* [Ta(O$_2$)(OH)$_4$(H$_2$O)]⁻ in aqueous solution, distorted pentagonal bipyramidal, singlet, ligand bound by 2 O; ligand, in any protonation state: peroxide: ωB97M-V/SMD//B3LYP-D4 with no outer waters lowest Wiberg bond order from Ta to the ligand's O 0.68, highest Wiberg bond order from Ta to the ligand's O 0.69, lowest Wiberg bond order from Ta to hydroxide 0.68, highest Wiberg bond order from Ta to hydroxide 0.76, Wiberg bond order from Ta to water 0.26
* aqueous [Ta(O2)(OH)3(H2O)2], distorted pentagonal bipyramidal, singlet, ligand bound by 2 O; ligand, in any protonation state: peroxide: ωB97M-V/SMD//B3LYP-D4 with no outer waters lowest Wiberg bond order from Ta to the ligand's O 0.73, highest Wiberg bond order from Ta to the ligand's O 0.76, lowest Wiberg bond order from Ta to hydroxide 0.79, highest Wiberg bond order from Ta to hydroxide 0.84, lowest Wiberg bond order from Ta to water 0.28, highest Wiberg bond order from Ta to water 0.29